| crystal | symmetry | system | functional | remark | result | experimental value |
|---|---|---|---|---|---|---|
| Hf3TiS8 | P-3m1 | - | LDA (VWN) | - | hole mass (harmonic mean over directions) 0.733 m_e | - |
| half-Heusler TaFeSb | - | - | LDA | - | hole mass (harmonic mean over directions) 0.950 m_e | - |
| In2ScAlN4 | Cm | on the lattice of In2GaAlN4 | PBE | - | hole mass (harmonic mean over directions) 1.758 m_e | - |
| TiSiC2 | P63mc | - | PBE | doubtful | hole mass (harmonic mean over directions) 1.617 m_e | - |
| LaYCr2O6 | P4/mmm | - | PBE | not the ground state | hole mass (harmonic mean over directions) 1.814 m_e; largest spin moment on one atom 2.638 μB | - |
| zinc-blende indium phosphide | - | -0.75% uniaxial strain along [110] | LDA | - | hole mass (harmonic mean over directions) 0.115 m_e; energy relative to the unstrained cell 0.484 meV/atom; uniaxial stress, positive in tension -0.713 GPa | unstrained InP (F-43m): hole mass 0.56 m_e (300 K) |
| HfSiC2 | P63mc | - | WC | - | hole mass (harmonic mean over directions) 0.373 m_e | - |
| InAg3Li4S4 | P-43m | - | PBEsol | - | hole mass (harmonic mean over directions) 1.260 m_e | - |